Formula & Symmetry & Functional & Remark & Mixing enthalpy with respect to C2 CsVOCl4 and C2 CsVOBr4 [meV per atom] \\
\hline
VCsOBr2Cl2 & C2, no. 5 & r2SCAN meta-GGA & doubtful: the cell and its end members may not have kept one structure & -0.131 \\